Task: estimate the r²SCAN result for S substituting for Si at the coincidence interface of Si-terminated NiSi2(111) with O-terminated α-quartz SiO2(0001) (most stable site, one solute atom per 0.88 nm², matched at 7:4 surface cells, rotated by 19.1°, SiO2 strained by 2.4% and 2.4%) (remark: an idealized interface, with no sites tried inside the SiO2; the partner has distorted).
Answer: distance from the S solute to the nearest Si atom 2.19 Å, distance from the S solute to the nearest Ni atom 2.25 Å, distance from the S solute to the nearest O atom 2.87 Å, net Bader charge of the S solute -1.25 e and Voronoi cell volume of the S solute 20.0 Å^3